DFT results

N on O's site in tetragonal PbTiO3 (P4mm) (on the 2c site with 2 Ti neighbours at a mean 1.97 Å, with the pure elements as reservoirs) was studied in rev-vdW-DF2 with HSE06 band edges (remark: not checked against measurements), where its energy of defect formation with the Fermi level at the gap centre equals 3.97 eV and its lowest-formation-energy charge state at midgap equals -1 e. Ni_{B} in cubic boron phosphide (using elemental reference phases for the atomic chemical potentials) was studied in r2SCAN with HSE06 band edges (remark: not checked against measurements), where its energy of defect formation with the Fermi level at the gap centre equals 2.72 eV and its lowest-formation-energy charge state at midgap equals 0.00 e.